Crystal & Space group & Functional & Density of states within about 0.2 eV of the Fermi level [states/eV per atom] & Mean Fermi velocity [10⁵ m/s] \\
\hline
Cd3Ga & R-3m & DFT (PBEsol) & 0.344 & 9.467 \\